Calculated properties

crystal & space group & system & method & result \\
\hline
PbRuTeO6(11-20) surface & #149 & 7.9 Å thick film & PBEsol & average distance from each atom to its closest neighbor 1.918 angstrom; film thickness (nucleus to nucleus) 7.753 angstrom; minimum distance between any two atoms 1.684 angstrom \\
Cs2PdAuO4(010) surface & #38 & 13.0 Å thick film & r2SCAN & average distance from each atom to its closest neighbor 2.220 angstrom; film thickness (nucleus to nucleus) 10.34 angstrom; minimum distance between any two atoms 1.973 angstrom \\
Mg3AuZn2(110) surface & #123 & 4.7 Å thick film & r2SCAN & average distance from each atom to its closest neighbor 2.780 angstrom; film thickness (nucleus to nucleus) 2.765 angstrom; minimum distance between any two atoms 2.762 angstrom \\
Fe3Al4(100) surface & #139 & 4.5 Å thick film & PBEsol & average distance from each atom to its closest neighbor 2.472 angstrom; film thickness (nucleus to nucleus) 3.426 angstrom; minimum distance between any two atoms 2.350 angstrom \\
Rh2PdSn(100) surface & #139 & 8.1 Å thick film & r2SCAN & average distance from each atom to its closest neighbor 2.690 angstrom; film thickness (nucleus to nucleus) 6.336 angstrom; minimum distance between any two atoms 2.642 angstrom \\
BaPdAgZn & - & (11-20)-cut slab, approximately 9 Å thick, with Cu on the outermost Ag sites & PBEsol & average distance from each atom to its closest neighbor 2.695 angstrom; vertical height h between the lowest and highest atoms 7.071 angstrom; first-neighbor distance from a substitutional site to the film's host atoms 2.489 angstrom \\
corundum-type V2O3(11-20) surface & - & 4.8 Å thick film & r2SCAN & average distance from each atom to its closest neighbor 1.893 angstrom; film thickness (nucleus to nucleus) 3.935 angstrom; minimum distance between any two atoms 1.796 angstrom \\
Ti5ZnGa2(100) surface & #139 & 9.9 Å thick film & r2SCAN & average distance from each atom to its closest neighbor 2.731 angstrom; film thickness (nucleus to nucleus) 8.190 angstrom; minimum distance between any two atoms 2.673 angstrom \\
ZrMo3C2N2 & C2/m & (010) surface, 4.4 Å film & r2SCAN & average distance from each atom to its closest neighbor 2.000 angstrom; film thickness (nucleus to nucleus) 4.068 angstrom; minimum distance between any two atoms 1.894 angstrom \\
Ca2YAu3(010) surface & #65 & 15.2 Å thick film & r2SCAN & average distance from each atom to its closest neighbor 3.027 angstrom; film thickness (nucleus to nucleus) 12.85 angstrom; minimum distance between any two atoms 2.918 angstrom \\
TiMo2 & - & (110) film, about 11 Å thick, with Al for the outermost Ti & PBEsol & average distance from each atom to its closest neighbor 2.605 angstrom; vertical height h between the lowest and highest atoms 8.729 angstrom; first-neighbor distance from a substitutional site to the film's host atoms 2.719 angstrom \\
Ni3P(001) surface & #63 & 13.1 Å thick film & r2SCAN & average distance from each atom to its closest neighbor 2.208 angstrom; film thickness (nucleus to nucleus) 12.01 angstrom; minimum distance between any two atoms 2.156 angstrom \\
Cu2Sb2Se5 & #12 & atomically thin sheet, 2 layers thick & r2SCAN+D3(BJ) & average distance from each atom to its closest neighbor 2.416 angstrom; vertical height h between the lowest and highest atoms 14.61 angstrom; average layer-to-layer distance 8.633 angstrom \\
SnSeTe(010) surface & #62 & 6.0 Å thick film & PBEsol & average distance from each atom to its closest neighbor 2.720 angstrom; film thickness (nucleus to nucleus) 3.952 angstrom; minimum distance between any two atoms 2.660 angstrom \\
Nb2PtGa3(10-10) surface & #194 & 8.9 Å thick film & r2SCAN & average distance from each atom to its closest neighbor 2.598 angstrom; film thickness (nucleus to nucleus) 7.992 angstrom; minimum distance between any two atoms 2.364 angstrom \\
RhPt2Ni2Al5 & - & (110) film, about 8 Å thick (on the ordered crystal's own axes), with Ag for the outermost Pt & PBEsol & average distance from each atom to its closest neighbor 2.508 angstrom; vertical height h between the lowest and highest atoms 6.727 angstrom; first-neighbor distance from a substitutional site to the film's host atoms 2.677 angstrom \\